First-principles data

When (La, Nb) co-doped monoclinic HfO$_2$ (P21/c) with 6.25% La and 6.25% Nb on the cation sites (σ = 0, single SQS configuration, Hf$_{28}$La$_2$Nb$_2$O$_{64}$) is calculated with DFT (r2SCAN) (remark: not checked against measurements), the mean high-frequency relative permittivity is 4.66.

We ran r2SCAN+rVV10 on ZrO$_2$ (polar orthorhombic Pca2₁) doped with Mg on 9.38% of the cation sublattice and charge-balanced by vacancies on 4.69% of O sites (σ = 0, single SQS configuration, Zr$_{29}$Mg$_3$O$_{61}$) (remark: not checked against measurements; a more distorted form of the stress-free polar phase is lower) and found that its mean high-frequency relative permittivity is 4.83.

When polar orthorhombic (Pca21) HfO2 with Cd on 3.12% of the cation sites and compensating vacancies on 1.56% of the O sites (stress-free, one quasi-random Hf31CdO63 cell) is calculated with DFT-PBEsol (remark: not checked against measurements), the mean high-frequency relative permittivity is 5.12.

We ran r2SCAN+rVV10 on polar orthorhombic (Pca21) Hf0.5Zr0.5O2 with Ni on 9.38% of the cation sites and compensating vacancies on 4.69% of the O sites (stress-free, one quasi-random Zr15Hf14Ni3O61 cell) (remark: not checked against measurements) and found that its mean high-frequency relative permittivity is 4.86.

We ran DFT (LDA) on P42/nmc tetragonal ZrO$_2$ containing 6.25% cerium on the metal sites (epitaxially strained to the (001) plane of the polar phase at -2% biaxial strain, in its own lowest-energy orientation, single Zr$_{30}$Ce$_2$O$_{64}$ SQS) (remark: not checked against measurements) and found that its mean high-frequency relative permittivity is 5.76.

When tetragonal (P42/nmc) HfO$_2$ with uncompensated O vacancies on 4.69% of the O sites (fully relaxed Hf$_{32}$O$_{61}$ supercell) is calculated with DFT (LDA) (remark: not checked against measurements; the cell is held, and may deform if free), the mean high-frequency relative permittivity is 5.89.

When Ce-doped o-ZrO$_2$ (Pca2₁) at 12.5% cation substitution with clustered dopants (fully relaxed Zr$_{28}$Ce$_4$O$_{64}$ supercell) is calculated with hybrid DFT (HSE06) (remark: not checked against measurements), the mean high-frequency relative permittivity is 4.80.

When the monoclinic polymorph of ZrO$_2$ (P21/c) with 12.5% overall cation-site Ge occupancy built up by filling adjacent cation layers in turn parallel to the bc plane of the polar phase (fully relaxed Zr$_{28}$Ge$_4$O$_{64}$ supercell) is calculated with DFT (LDA) (remark: not checked against measurements), the mean high-frequency relative permittivity is 5.26.

We ran r2SCAN+rVV10 on tetragonal (P42/nmc) HfO2 with Y on 6.25% of the cation sites and compensating vacancies on 1.56% of the O sites (clamped to the polar phase's (001) plane at 0% biaxial strain, in its own lowest orientation, one quasi-random Hf30Y2O63 cell) (remark: not checked against measurements; the tetragonal cell is distorted, and is tetragonal only on average) and found that its mean high-frequency relative permittivity is 4.66.

We ran DFT-PBEsol on tetragonal (P42/nmc) Hf0.5Zr0.5O2 with Si on 18.8% of the cation sites (stress-free, one quasi-random Hf13Zr13Si6O64 cell) (remark: not checked against measurements; the tetragonal cell is distorted, and is tetragonal only on average; the cell is held, and may deform if free) and found that its mean high-frequency relative permittivity is 4.99.

When polar orthorhombic (space group No. 29) ZrO$_2$ co-substituted with Al (3.12% of cation sites) and Gd (3.12% of cation sites) plus compensating O-site vacancies (1.56% of O sites) (σ = 0, single SQS configuration, Zr$_{30}$AlGdO$_{63}$) is calculated with DFT (r2SCAN) (remark: not checked against measurements), the mean high-frequency relative permittivity is 4.91.

We ran DFT-PBEsol on polar orthorhombic (space group No. 29) Hf$_{0.5}$Zr$_{0.5}$O$_2$ co-substituted with Al (6.25% of cation sites) and Sc (6.25% of cation sites) plus compensating O-site vacancies (3.12% of O sites) (σ = 0, single SQS configuration, Hf$_{14}$Zr$_{14}$Al$_2$Sc$_2$O$_{62}$) (remark: not checked against measurements; a more distorted form of the stress-free polar phase is lower) and found that its mean high-frequency relative permittivity is 5.18.

When P42/nmc HfO$_2$ containing 12.5 cation% La, 6.25 cation% Ge and compensating vacancies on 3.12% of O sites (σ = 0, single SQS configuration, Hf$_{26}$La$_4$Ge$_2$O$_{62}$) is calculated with r2SCAN+rVV10 (remark: not checked against measurements; the tetragonal cell is distorted, and is tetragonal only on average), the mean high-frequency relative permittivity is 4.63.

We ran DFT (LDA) on monoclinic P21/c HfO$_2$ with 6.25% anion-site N doping and 3.12% of O sites vacant for charge compensation (fully relaxed Hf$_{32}$O$_{58}$N$_4$ supercell) (remark: not checked against measurements) and found that its mean high-frequency relative permittivity is 5.13.

When vacancy-compensated 12.5 cation% Y-doped HfO$_2$ in the polar Pca21 structure (3.12% of O sites vacant, dopants grouped on neighbouring cation sites) (fully relaxed Hf$_{28}$Y$_4$O$_{62}$ supercell) is calculated with r2SCAN+rVV10 (remark: not checked against measurements), the mean high-frequency relative permittivity is 4.59.

We ran DFT (r2SCAN) on polar o-ZrO$_2$ co-doped with cation-site Ga (12.5%) and anion-site F (6.25%) (σ = 0, single SQS configuration, Zr$_{28}$Ga$_4$O$_{60}$F$_4$) (remark: not checked against measurements) and found that its mean high-frequency relative permittivity is 4.77.